Computed values

gas-phase oxidative addition Ru(cod)(CO)2 + SiH4 → RuH(SiH3)(cod)(CO)2, cod: 1,5-cyclooctadiene by collision theory for hard spheres 5 Å across (remark: not checked against measurements; no saddle was found, and the real rate may be far lower; may be far slower at low pressure) -> log10 of an upper bound on the high-pressure-limit rate coefficient in cm³ molecule⁻¹ s⁻¹ at 100 °C -9.4, log10 of an upper bound on the high-pressure-limit rate coefficient in cm³ molecule⁻¹ s⁻¹ at 200 °C -9.3, log10 of an upper bound on the high-pressure-limit rate coefficient in cm³ molecule⁻¹ s⁻¹ at 300 °C -9.3, log10 of an upper bound on the high-pressure-limit rate coefficient in cm³ molecule⁻¹ s⁻¹ at 400 °C -9.3
ligand redistribution Zn(CH3)2(g) + AlH3(g) → ZnH(CH3)(g) + AlH2(CH3)(g) by collision-limit rate theory on ωB97M-V//ωB97X-D3(BJ) (remark: not checked against measurements; no saddle was found, and the real rate may be far lower) -> log10 of an upper bound on the high-pressure-limit rate coefficient in cm³ molecule⁻¹ s⁻¹ at 100 °C -9.3, log10 of an upper bound on the high-pressure-limit rate coefficient in cm³ molecule⁻¹ s⁻¹ at 200 °C -9.3, log10 of an upper bound on the high-pressure-limit rate coefficient in cm³ molecule⁻¹ s⁻¹ at 300 °C -9.2, log10 of an upper bound on the high-pressure-limit rate coefficient in cm³ molecule⁻¹ s⁻¹ at 400 °C -9.2
insertion channel of the gas-phase SiH2 + HfCl4 reaction leading to Hf(SiH2Cl)Cl3 by collision theory for hard spheres 5 Å across (remark: not checked against measurements; no saddle was found, and the real rate may be far lower; may be far slower at low pressure) -> log10 of an upper bound on the high-pressure-limit rate coefficient in cm³ molecule⁻¹ s⁻¹ at 100 °C -9.4, log10 of an upper bound on the high-pressure-limit rate coefficient in cm³ molecule⁻¹ s⁻¹ at 200 °C -9.3, log10 of an upper bound on the high-pressure-limit rate coefficient in cm³ molecule⁻¹ s⁻¹ at 300 °C -9.3, log10 of an upper bound on the high-pressure-limit rate coefficient in cm³ molecule⁻¹ s⁻¹ at 400 °C -9.2
ligand redistribution ScCl3(g) + AlH3(g) → ScHCl2(g) + AlH2Cl(g) by collision-limit rate theory on CCSD(T)//ωB97X-D3(BJ) (remark: not checked against measurements; no saddle was found, and the real rate may be far lower; the pair may be trapped as a complex) -> log10 of an upper bound on the high-pressure-limit rate coefficient in cm³ molecule⁻¹ s⁻¹ at 100 °C -16.5, log10 of an upper bound on the high-pressure-limit rate coefficient in cm³ molecule⁻¹ s⁻¹ at 200 °C -14.6, log10 of an upper bound on the high-pressure-limit rate coefficient in cm³ molecule⁻¹ s⁻¹ at 300 °C -13.4, log10 of an upper bound on the high-pressure-limit rate coefficient in cm³ molecule⁻¹ s⁻¹ at 400 °C -12.5